At the PBEsol level, a neutral Sn vacancy (site 2 of 2) in Pb3Sn2S4Se (space group Imm2) (30-atom cell, from the pure elements) shows a formation enthalpy of 1.26 eV.
At the PBEsol level, a neutral iron-site vacancy in huntite-type B4Fe3LaO12 (relative to the pure elements, supercell of 40 atoms) (remark: not the ground state) shows a formation enthalpy of 4.82 eV.
At the r2SCAN level, a neutral nickel antisite on the indium site (9-fold site) in In5La3Ni (space group P31m) (relative to the pure elements, supercell of 27 atoms) shows a formation enthalpy of 0.97 eV.
According to MS1, a neutral selenium antisite on the lead site in CdPbSeTe (space group R3m) (relative to the pure elements, supercell of 28 atoms) (remark: doubtful: it includes the strain energy of another functional's geometry) has a formation enthalpy of 1.75 eV.
According to r²SCAN+D3(BJ), a neutral platinum-site vacancy (next to 7 Cu, 2 Ge and 3 Pt) in Cu5GePt4 (space group P-1) (relative to the pure elements, supercell of 30 atoms) has a formation enthalpy of 1.56 eV.
At the HSE06 level, a neutral nitrogen-site vacancy in As3Ca2La4N2 (space group I4/mmm) (relative to the pure elements, supercell of 33 atoms) (remark: doubtful: it includes the strain energy of another functional's geometry) shows a formation enthalpy of 2.98 eV.
According to PBEsol, neutral interstitial arsenic in As2FeZr (space group P4/nmm) (relative to the pure elements, supercell of 32 atoms) has a formation enthalpy of 4.59 eV.
At the SevenNet-0 (machine-learned potential) level, the neutral xenon interstitial in PtSr2Zn7 (space group P-4m2) (relative to the pure elements, supercell of 30 atoms) shows a formation enthalpy of 5.70 eV.
At the r²SCAN+rVV10 level, a neutral Zr-on-Cu antisite in ZrCu4Zn (space group F-43m) (24-atom cell, from the pure elements) shows a formation enthalpy of 2.38 eV.
At the r²SCAN+SOC level, a neutral germanium antisite on the carbon site in C2GeInSc4 (space group P-6m2) (relative to the pure elements, supercell of 32 atoms) (remark: doubtful: it includes the strain energy of another functional's geometry) shows a formation enthalpy of 2.47 eV.
According to r2SCAN, the neutral copper interstitial in CoO6RaTe (space group P312) (relative to the pure elements, supercell of 27 atoms) has a formation enthalpy of 0.87 eV.
At the HSE06 level, a neutral Al-on-Nb antisite (15-fold site) in Nb3AlC (space group Cmcm) (30-atom cell, from the pure elements) (remark: doubtful: it includes the strain energy of another functional's geometry) shows a formation enthalpy of 1.56 eV.
At the rMS-RPBEl level, a neutral silicon-site vacancy (site 2 of 5) in CSi4 (space group C2) (in the silicon-rich limit, using a cell of 40 atoms) (remark: doubtful: it includes the strain energy of another functional's geometry) shows a formation enthalpy of 3.14 eV.
At the r2SCAN level, a neutral indium-site vacancy in InN2Ti3 (space group P63/mmc) (relative to the pure elements, supercell of 48 atoms) shows a formation enthalpy of 2.03 eV.
According to rev-vdW-DF2, a neutral selenium antisite on the sulfur site (site 2 of 2) in Mo3S4Se4W (space group P-6m2) (relative to the pure elements, supercell of 36 atoms) has a formation enthalpy of 0.50 eV.
According to PBEsol, a neutral magnesium-site vacancy (site 2 of 3) in LaMg9Y2 (space group C2/m) (relative to the pure elements, supercell of 36 atoms) has a formation enthalpy of 0.96 eV.
At the r2SCAN level, the neutral boron interstitial in Ag5Al3 (space group P-4m2) (in the silver-rich limit, using a cell of 32 atoms) shows a formation enthalpy of 2.67 eV.
According to PET-OMat-S (machine-learned potential), a neutral tantalum antisite on the ruthenium site (site 2 of 3) in CuRu3Ta2Ti2 (space group R3m) (relative to the pure elements, supercell of 32 atoms) has a formation enthalpy of 1.01 eV.
According to HSE06, a neutral Te vacancy (site 1 of 3) in a sheet of WMoSeTe3 (36-atom cell, from the pure elements) (remark: doubtful: it includes the strain energy of another functional's geometry) has a formation enthalpy of 2.80 eV.
According to PET-OMat-S (machine-learned potential), a neutral rhodium-site vacancy (next to 12 Rh) in Rh7Y (space group Fm-3m) (in the yttrium-rich limit, using a cell of 32 atoms) has a formation enthalpy of 2.35 eV.
According to PET-MAD-S 1.6 (machine-learned potential), a neutral yttrium-site vacancy (14-fold site) in OY4 (space group Pm-3m) (in the yttrium-rich limit, using a cell of 35 atoms) has a formation enthalpy of 2.05 eV.
According to SevenNet-0 (machine-learned potential), the neutral copper interstitial in AgF6Ti (space group P-1) (relative to the pure elements, supercell of 32 atoms) has a formation enthalpy of -2.52 eV.
At the HSE06 level, a neutral magnesium-site vacancy in MgSe3Zn2 (space group I-4m2) (relative to the pure elements, supercell of 30 atoms) (remark: doubtful: it includes the strain energy of another functional's geometry) shows a formation enthalpy of 5.44 eV.
According to optB88-vdW, a neutral mercury antisite on the cadmium site in CdHg3S2Te2 (space group R3m) (relative to the pure elements, supercell of 32 atoms) (remark: doubtful: it includes the strain energy of another functional's geometry) has a formation enthalpy of 0.76 eV.
At the LDA level, a neutral La interstitial in LaAg3Zn2 (space group P6/mmm) (36-atom cell, from the pure elements) (remark: doubtful: it includes the strain energy of another functional's geometry) shows a formation enthalpy of 0.87 eV.
At the LDA level, a neutral cadmium-site vacancy (next to 6 Te) in Cd2Pb6SeTe7 (space group Pm) (relative to the pure elements, supercell of 32 atoms) (remark: doubtful: it includes the strain energy of another functional's geometry) shows a formation enthalpy of 1.57 eV.
According to PBEsol, a neutral Ru interstitial in Sc3RuGa2Al3 (space group P31m) (27-atom cell, from the pure elements) has a formation enthalpy of 2.09 eV.
At the PBEsol level, a neutral chromium antisite on the calcium site in Ca2CrO6Ta (space group C2/m) (relative to the pure elements, supercell of 40 atoms) (remark: not the ground state) shows a formation enthalpy of 5.12 eV.
According to LDA, a neutral H interstitial in InGa5Al2P8 (space group Pm) (32-atom cell, from the pure elements) (remark: doubtful: it includes the strain energy of another functional's geometry) has a formation enthalpy of 1.73 eV.
At the rVV10 level, a neutral tungsten-site vacancy in NbReSe8W2 (space group Imm2) (relative to the pure elements, supercell of 24 atoms) shows a formation enthalpy of 3.81 eV.
According to PBEsol, a neutral titanium-site vacancy (next to 6 Al and 6 Ti) in AlTi2 (space group P-62m) (in the aluminum-rich limit, using a cell of 36 atoms) has a formation enthalpy of 2.47 eV.
According to r²SCAN+SOC, a neutral magnesium-site vacancy (next to 10 Mg and 2 Nb) in BiMg14Nb (space group P-6m2) (relative to the pure elements, supercell of 48 atoms) (remark: doubtful: it includes the strain energy of another functional's geometry) has a formation enthalpy of 1.44 eV.